First-principles data

Calculations on the first intermediate in the aqueous cleavage of the Si-N bond of Si(NH2)3-NHSi(CH3)3 (a cluster model of SiCN) by HF2⁻ (3 further explicit waters, etchant at 1 mol/L, associative path; at this point: adduct) with ωB97M-V/SMD//B3LYP-D4 yield a Si-N Wiberg bond order (bond to the leaving group) of 0.72, an intrinsic atomic orbital charge on the central Si of 1.75 e, an intrinsic atomic orbital charge on the leaving N of -1.16 e and a Si-F Wiberg bond order (new bond) of 0.47.

Calculations on the second transition state in the aqueous cleavage of the Si-N bond of Si(NH2)3-NHCH3 (a cluster model of SiCN) by acid hydrolysis with H3O⁺ (3 further explicit waters, etchant at 1 mol/L, associative path; at this point: 3 H transfers) with ωB97M-V/SMD//B3LYP-D4 yield a Si-N Wiberg bond order (bond to the leaving group) of 0.39, an intrinsic atomic orbital charge on the central Si of 1.72 e and an intrinsic atomic orbital charge on the leaving N of -0.62 e.

Calculations on the eighth transition state in the aqueous cleavage of the Si-N bond of Si(NH2)2F-NHSiH3 (a cluster model of silicon nitride) by H2O2 (keeping its O-O bond) (3 further explicit waters, etchant at 1 mol/L, associative path; at this point: Si-N breaks) with ωB97M-V/SMD//B3LYP-D4 yield a Si-N Wiberg bond order (bond to the leaving group) of 0.07, an intrinsic atomic orbital charge on the central Si of 1.84 e and an intrinsic atomic orbital charge on the leaving N of -1.01 e.

Calculations on the sixth intermediate in the aqueous cleavage of the Si-N bond of Si(NH2)2F-NHSiH3 (a cluster model of silicon nitride) by water (helped by H2PO4⁻) (3 further explicit waters, etchant at 1 mol/L, associative path; at this point: adduct) with ωB97M-V/SMD//B3LYP-D4 yield a Si-N Wiberg bond order (bond to the leaving group) of 0.65, an intrinsic atomic orbital charge on the central Si of 1.80 e and an intrinsic atomic orbital charge on the leaving N of -1.19 e.

With ωB97M-V/SMD//B3LYP-D4, we obtain for the intermediate in the aqueous cleavage of the Si-N bond of Si(NH2)-NH at a corner of the cage Si4(NH)6, whose other corners bear H (a cluster model of silicon nitride) by water (helped by H3PO4) (3 further explicit waters, etchant at 1 mol/L, associative path; at this point: adduct) a Si-N Wiberg bond order (bond to the leaving group) of 0.45, an intrinsic atomic orbital charge on the central Si of 1.69 e, an intrinsic atomic orbital charge on the leaving N of -0.96 e and a Si-O Wiberg bond order (new bond) of 0.41.

Calculations on the fourth intermediate in the aqueous cleavage of the Si-N bond of SiF3-N(SiH3)2 (a cluster model of silicon nitride) by H2PO4⁻ (3 further explicit waters, etchant at 1 mol/L, associative path; at this point: adduct) with ωB97M-V/SMD//B3LYP-D4 yield a Si-N Wiberg bond order (bond to the leaving group) of 0.44, an intrinsic atomic orbital charge on the central Si of 1.92 e and an intrinsic atomic orbital charge on the leaving N of -1.10 e.

With ωB97M-V/SMD//B3LYP-D4, we obtain for the second transition state for H₂SO₄-assisted hydrolysis of the Si–N bond in the silicon nitride cluster model Si(OH)₃-N(SiH₃)₂ in aqueous solution (3 further explicit waters, etchant at 1 mol/L, its parts already together, associative path; at this point: H transfer) a Si-N Wiberg bond order (bond to the leaving group) of 0.41, an intrinsic atomic orbital charge on the central Si of 1.85 e and an intrinsic atomic orbital charge on the leaving N of -1.10 e.

With ωB97M-V/SMD//B3LYP-D4, we obtain for the first transition state in the aqueous cleavage of the Si-N bond of Si(OH)2F-NHSiH3 (a cluster model of silicon nitride) by acid hydrolysis with H3O⁺ (3 further explicit waters, etchant at 1 mol/L, associative path; at this point: Si-O forms) a Si-N Wiberg bond order (bond to the leaving group) of 0.52, an intrinsic atomic orbital charge on the central Si of 1.94 e, an intrinsic atomic orbital charge on the leaving N of -0.94 e and a Si-O Wiberg bond order (forming bond) of 0.20.

Calculations on the fourth intermediate in the aqueous cleavage of the Si-N bond of Si(NH2)3-NH2 (a cluster model of silicon nitride) by H3PO4 (3 further explicit waters, etchant at 1 mol/L, associative path; at this point: adduct) with ωB97M-V/SMD//B3LYP-D4 yield a Si-N Wiberg bond order (bond to the leaving group) of 0.47, an intrinsic atomic orbital charge on the central Si of 1.72 e and an intrinsic atomic orbital charge on the leaving N of -0.76 e.

With ωB97M-V/SMD//B3LYP-D4, we obtain for the 2nd Si-N scission intermediate (Si nitride model cluster: Si(NHSiH₃)₃-NH₂, etchant: H₂SO₄, solvent: water) (3 further explicit waters, etchant at 1 mol/L, its parts already together, associative path; at this point: adduct) a Si-N Wiberg bond order (bond to the leaving group) of 0.45, an intrinsic atomic orbital charge on the central Si of 1.70 e, an intrinsic atomic orbital charge on the leaving N of -0.76 e and a Si-O Wiberg bond order (new bond) of 0.49.

With ωB97M-V/SMD//B3LYP-D4, we obtain for the fourth transition state in the aqueous cleavage of the Si-N bond of Si(CH3)(NH2)2-NHSiH3 (a cluster model of SiCN) by H3PO4 (3 further explicit waters, etchant at 1 mol/L, associative path; at this point: 2 H transfers) a Si-N Wiberg bond order (bond to the leaving group) of 0.42, an intrinsic atomic orbital charge on the central Si of 1.68 e and an intrinsic atomic orbital charge on the leaving N of -0.93 e.

With ωB97M-V/SMD//B3LYP-D4, we obtain for the second transition state in the aqueous cleavage of the Si-N bond of Si(OH)3-NHSiH3 (a cluster model of silicon nitride) by water (helped by acetic acid) (3 further explicit waters, etchant at 1 mol/L, associative path; at this point: H transfer) a Si-N Wiberg bond order (bond to the leaving group) of 0.40, an intrinsic atomic orbital charge on the central Si of 1.85 e and an intrinsic atomic orbital charge on the leaving N of -0.94 e.

Calculations on TS3 for Si–N cleavage in Si(NHSiH₃)₂F-NHSiH₃ (Si3N4 cluster model) by HF₂⁻ in water (3 further explicit waters, etchant at 1 mol/L, associative path; at this point: Si-N breaks) with ωB97M-V/SMD//B3LYP-D4 yield a Si-N Wiberg bond order (bond to the leaving group) of 0.13, an intrinsic atomic orbital charge on the central Si of 1.90 e and an intrinsic atomic orbital charge on the leaving N of -1.00 e.

Calculations on the first transition state in the aqueous cleavage of the Si-N bond of Si(NHSiH3)2(OH)-NHSiH3 (a cluster model of silicon nitride) by water (helped by NH4⁺) (3 further explicit waters, etchant at 1 mol/L, associative path; at this point: Si-O forms and H transfer) with ωB97M-V/SMD//B3LYP-D4 yield a Si-N Wiberg bond order (bond to the leaving group) of 0.77, an intrinsic atomic orbital charge on the central Si of 1.78 e, an intrinsic atomic orbital charge on the leaving N of -1.20 e and a Si-O Wiberg bond order (forming bond) of 0.18.

With ωB97M-V/SMD//B3LYP-D4, we obtain for the second transition state in the aqueous cleavage of the Si-N bond of Si(OH)3-NHSiH3 (a cluster model of silicon nitride) by H2PO4⁻ (3 further explicit waters, etchant at 1 mol/L, associative path; at this point: Si-N breaks) a Si-N Wiberg bond order (bond to the leaving group) of 0.11, an intrinsic atomic orbital charge on the central Si of 1.91 e and an intrinsic atomic orbital charge on the leaving N of -1.00 e.

With ωB97M-V/SMD//B3LYP-D4, we obtain for the fourth transition state in the aqueous cleavage of the Si-N bond of SiF3-NHSiH3 (a cluster model of silicon nitride) by water (helped by H3PO4) (3 further explicit waters, etchant at 1 mol/L, associative path; at this point: H transfer) a Si-N Wiberg bond order (bond to the leaving group) of 0.46, an intrinsic atomic orbital charge on the central Si of 1.93 e and an intrinsic atomic orbital charge on the leaving N of -0.93 e.

Calculations on the first transition state for cleavage of the Si-N bond in the silicon nitride cluster model Si(NH₂)₂(OH)-N(SiH₃)₂ by aqueous HF₂⁻ (3 further explicit waters, etchant at 1 mol/L, associative path; at this point: Si-F forms) with ωB97M-V/SMD//B3LYP-D4 yield a Si-N Wiberg bond order (bond to the leaving group) of 0.72, an intrinsic atomic orbital charge on the central Si of 1.79 e, an intrinsic atomic orbital charge on the leaving N of -1.33 e and a Si-F Wiberg bond order (forming bond) of 0.16.

With ωB97M-V/SMD//B3LYP-D4, we obtain for the third transition state in the aqueous cleavage of the Si-N bond of SiF3-NH2 (a cluster model of silicon nitride) by H3PO4 (3 further explicit waters, etchant at 1 mol/L, associative path; at this point: Si-O forms) a Si-N Wiberg bond order (bond to the leaving group) of 0.52, an intrinsic atomic orbital charge on the central Si of 2.02 e, an intrinsic atomic orbital charge on the leaving N of -0.78 e and a Si-O Wiberg bond order (forming bond) of 0.03.

Calculations on the third transition state in the aqueous cleavage of the Si-N bond of SiF3-NHSiH3 (a cluster model of silicon nitride) by H3PO4 (3 further explicit waters, etchant at 1 mol/L, associative path; at this point: Si-O forms) with ωB97M-V/SMD//B3LYP-D4 yield a Si-N Wiberg bond order (bond to the leaving group) of 0.48, an intrinsic atomic orbital charge on the central Si of 2.00 e, an intrinsic atomic orbital charge on the leaving N of -0.94 e and a Si-O Wiberg bond order (forming bond) of 0.04.

Calculations on TS3 for Si–N cleavage in SiF₃-NHSiH₃ (Si3N4 cluster model) by OH⁻ in water (3 further explicit waters, etchant at 1 mol/L, associative path; at this point: H transfer) with ωB97M-V/SMD//B3LYP-D4 yield a Si-N Wiberg bond order (bond to the leaving group) of 0.40, an intrinsic atomic orbital charge on the central Si of 1.97 e and an intrinsic atomic orbital charge on the leaving N of -0.96 e.

Calculations on the seventh intermediate in the aqueous cleavage of the Si-N bond of Si(NH2)3-NHSi(CH3)3 (a cluster model of SiCN) by H3PO4 (3 further explicit waters, etchant at 1 mol/L, associative path; at this point: adduct) with ωB97M-V/SMD//B3LYP-D4 yield a Si-N Wiberg bond order (bond to the leaving group) of 0.49, an intrinsic atomic orbital charge on the central Si of 1.73 e and an intrinsic atomic orbital charge on the leaving N of -0.90 e.

With ωB97M-V/SMD//B3LYP-D4, we obtain for TS3 for Si–N cleavage in Si(NH₂)₃-N(SiH₃)₂ (Si3N4 cluster model) by H₂F₃⁻ in water (3 further explicit waters, etchant at 1 mol/L, associative path; at this point: Si-N breaks) a Si-N Wiberg bond order (bond to the leaving group) of 0.21, an intrinsic atomic orbital charge on the central Si of 1.81 e and an intrinsic atomic orbital charge on the leaving N of -1.16 e.

Calculations on the fifth intermediate in the aqueous cleavage of the Si-N bond of Si(NH2)3-NHSiH3 (a cluster model of silicon nitride) by H2SO4 (3 further explicit waters, etchant at 1 mol/L, its parts already together, associative path; at this point: adduct) with ωB97M-V/SMD//B3LYP-D4 yield a Si-N Wiberg bond order (bond to the leaving group) of 0.50, an intrinsic atomic orbital charge on the central Si of 1.72 e and an intrinsic atomic orbital charge on the leaving N of -0.96 e.

With ωB97M-V/SMD//B3LYP-D4, we obtain for the transition state in the aqueous cleavage of the Si-N bond of Si(NH2)3-NH2 (a cluster model of silicon nitride) by HCl (3 further explicit waters, etchant at 1 mol/L, its parts already together, direct path with no adduct; at this point: Si-Cl forms and Si-N breaks) a Si-N Wiberg bond order (bond to the leaving group) of 0.10, an intrinsic atomic orbital charge on the central Si of 1.63 e, an intrinsic atomic orbital charge on the leaving N of -0.84 e and a Si-Cl Wiberg bond order (forming bond) of 0.72.

With ωB97M-V/SMD//B3LYP-D4, we obtain for the sixth transition state in the aqueous cleavage of the Si-N bond of Si(NH2)F2-N(SiH3)2 (a cluster model of silicon nitride) by H3PO4 (3 further explicit waters, etchant at 1 mol/L, associative path; at this point: Si-N breaks) a Si-N Wiberg bond order (bond to the leaving group) of 0.16, an intrinsic atomic orbital charge on the central Si of 1.92 e and an intrinsic atomic orbital charge on the leaving N of -1.14 e.

Calculations on the first transition state in the aqueous cleavage of the Si-N bond of Si(OH)3-NH2 (a cluster model of silicon nitride) by water (1 further explicit water, in pure water, associative path; at this point: Si-O forms and 2 H transfers) with ωB97M-V/SMD//B3LYP-D4 yield a Si-N Wiberg bond order (bond to the leaving group) of 0.45, an intrinsic atomic orbital charge on the central Si of 1.85 e, an intrinsic atomic orbital charge on the leaving N of -0.77 e and a Si-O Wiberg bond order (forming bond) of 0.34.

With ωB97M-V/SMD//B3LYP-D4, we obtain for the third saddle point on the path by which water, aided by H₃PO₄, cleaves the Si–N bond of the silicon nitride model compound Si(NH₂)₂(OH)-NH₂ in aqueous solution (3 further explicit waters, etchant at 1 mol/L, associative path; at this point: Si-N breaks) a Si-N Wiberg bond order (bond to the leaving group) of 0.17, an intrinsic atomic orbital charge on the central Si of 1.83 e and an intrinsic atomic orbital charge on the leaving N of -0.83 e.

With ωB97M-V/SMD//B3LYP-D4, we obtain for the fifth intermediate in the aqueous cleavage of the Si-N bond of Si(NH2)2F-NHSiH3 (a cluster model of silicon nitride) by H3PO4 (1 further explicit water, etchant at 1 mol/L, associative path; at this point: adduct) a Si-N Wiberg bond order (bond to the leaving group) of 0.45, an intrinsic atomic orbital charge on the central Si of 1.82 e and an intrinsic atomic orbital charge on the leaving N of -0.92 e.

With ωB97M-V/SMD//B3LYP-D4, we obtain for the second transition state in the aqueous cleavage of the Si-N bond of Si(OH)3-NHSiH3 (a cluster model of silicon nitride) by H3PO4 with H3O⁺ (3 further explicit waters, etchant at 1 mol/L, its parts already together, associative path; at this point: Si-N breaks) a Si-N Wiberg bond order (bond to the leaving group) of 0.17, an intrinsic atomic orbital charge on the central Si of 1.91 e and an intrinsic atomic orbital charge on the leaving N of -0.99 e.

With ωB97M-V/SMD//B3LYP-D4, we obtain for the second transition state in the aqueous cleavage of the Si-N bond of Si(OH)3-N(SiH3)2 (a cluster model of silicon nitride) by HF with HCl (3 further explicit waters, etchant at 1 mol/L, its parts already together, associative path; at this point: Si-N breaks) a Si-N Wiberg bond order (bond to the leaving group) of 0.22, an intrinsic atomic orbital charge on the central Si of 1.94 e and an intrinsic atomic orbital charge on the leaving N of -1.13 e.

With ωB97M-V/SMD//B3LYP-D4, we obtain for the second intermediate in the aqueous cleavage of the Si-N bond of Si(SiH3)(NH2)2-NHSiH3 (a cluster model of silicon-rich nitride) by HF (3 further explicit waters, etchant at 1 mol/L, associative path; at this point: adduct) a Si-N Wiberg bond order (bond to the leaving group) of 0.84, an intrinsic atomic orbital charge on the central Si of 1.41 e, an intrinsic atomic orbital charge on the leaving N of -1.17 e and a Si-F Wiberg bond order (new bond) of 0.45.

With ωB97M-V/SMD//B3LYP-D4, we obtain for the second transition state in the aqueous cleavage of the Si-N bond of SiH-NH at a corner of the cage Si4(NH)6, whose other corners bear H (a cluster model of silicon nitride) by acid hydrolysis with H3O⁺ (3 further explicit waters, etchant at 1 mol/L, associative path; at this point: Si-N breaks and H transfer) a Si-N Wiberg bond order (bond to the leaving group) of 0.21, an intrinsic atomic orbital charge on the central Si of 1.52 e and an intrinsic atomic orbital charge on the leaving N of -0.99 e.